First-principles data

FeNi5 (Cmmm), (010) surface, 15.6 Å film | HSE06 (remark: doubtful: it includes the strain energy of another functional's geometry) | E_surf: 2.00 J/m2
Zr₄N (Cmce), (110) face, 11.1 Å film | MS-B86bl (remark: doubtful: it includes the strain energy of another functional's geometry) | E_surf: 2.21 J/m2
WSi₂C₃ (Imm2), (100) face, 7.6 Å film | r2SCAN | E_surf: 1.98 J/m2
SnPb₄Te₅ (I4/mmm), (110) face, 9.6 Å film | HSEsol (remark: doubtful: it includes the strain energy of another functional's geometry) | E_surf: 0.26 J/m2
ZrHfCTe (P3̄m1), (112̄0) face, 3.5 Å film | rev-vdW-DF2 (remark: doubtful: it includes the strain energy of another functional's geometry) | E_surf: 1.44 J/m2
Pd₃Pt (P6̄m2), (112̄0) face, 8.2 Å film | rVV10 (remark: doubtful: it includes the strain energy of another functional's geometry) | E_surf: 1.95 J/m2
TlFrCl₃ (Fm3̄m), (110) face, 7.8 Å film | r²SCAN+D4 | E_surf: 0.18 J/m2
ScZrTe (P4/nmm), (001) surface, 7.9 Å film | PET-OMat-S (machine-learned potential) | E_surf: 0.72 J/m2
MgZnSSe (R3m), (11-20) surface, 8.0 Å film | PET-OMAD-S+D3(BJ) (machine-learned potential) | E_surf: 0.74 J/m2
CoPS (cobalt phosphosulfide) (P2₁/c), (010) face, 13.4 Å film | r²SCAN+rVV10 | E_surf: 1.83 J/m2
ZrHf₂C₂N (P3m1), (112̄0) face, 4.9 Å film | r2SCAN | E_surf: 3.71 J/m2
W2MoVO8 (Cmmm), (010) surface, 6.8 Å film | r2SCAN (remark: doubtful) | E_surf: 1.09 J/m2
Cs₂PoCl₂Br₄ (I4/mmm), (101) face, 12.5 Å film | r²SCAN+SOC (remark: doubtful: it includes the strain energy of another functional's geometry) | E_surf: 0.07 J/m2
SnAuAg (F4̄3m), (110) face, 13.6 Å film | r2SCAN | E_surf: 0.74 J/m2
Ca₂SnO₄ (calcium orthostannate) (Pbam), (100) face, 14.3 Å film | optB88-vdW (remark: doubtful: it includes the strain energy of another functional's geometry) | E_surf: 1.91 J/m2
Y2RuNi (P4/mmm), (110) surface, 9.5 Å film | r2SCAN (remark: doubtful: it includes the strain energy of another functional's geometry) | E_surf: 1.54 J/m2